Simulation summary

formula & symmetry & functional & result \\
\hline
CuMnO3F & Imma & r²SCAN & mass per unit volume 5.41 g/cc; energy relative to the most stable decomposition products 103 meV per atom; atomisation energy per atom 4.24 eV/atom; N(EF) 0.08 per eV per atom \\
Co2F7 & P-1 & r²SCAN+U & mass per unit volume 3.82 g/cc \\
Cs4K3NiO2(O2)3 & P-1 & r²SCAN+U & mass per unit volume 3.97 g/cc; energy relative to the most stable decomposition products 66 meV per atom; N(EF) 0.38 per eV per atom \\
K2TeO4 & I4/mmm & r²SCAN+rVV10 & mass per unit volume 4.36 g/cc; energy relative to the most stable decomposition products -68 meV per atom; atomisation energy per atom 3.86 eV/atom \\